PdSrBa₃ (space group No. 221) by r²SCAN => DOS at the Fermi level 0.77 per eV per atom
InNb₄C₂P (space group No. 187) by r²SCAN => DOS at the Fermi level 0.46 per eV per atom
GaTi₄AsN₂ (space group No. 187) by r²SCAN => DOS at the Fermi level 0.44 per eV per atom
Y2Mg3Au4 (space group P-3m1) by r²SCAN => DOS at the Fermi level 0.52 per eV per atom
Sn₃GaPt₄Sr₂ (space group No. 115) by r²SCAN => DOS at the Fermi level 0.50 per eV per atom
Cu₃Pd₂ (space group No. 12) by r²SCAN => DOS at the Fermi level 0.31 per eV per atom
PuBrCl (space group No. 156) by r2SCAN+rVV10 => DOS at the Fermi level 0.46 per eV per atom
In₅Rh₂Hf₄ (space group No. 10) by r²SCAN => DOS at the Fermi level 0.38 per eV per atom
Ru₄TaTi₃ (space group No. 139) by r²SCAN => DOS at the Fermi level 0.30 per eV per atom
SnZnRhCo (space group No. 216) by r²SCAN => DOS at the Fermi level 0.28 per eV per atom
Zn₅Cu₂Ca (space group No. 71) by r²SCAN => DOS at the Fermi level 0.38 per eV per atom
RhSc₆Sb₂ (space group No. 189) by r²SCAN => DOS at the Fermi level 0.57 per eV per atom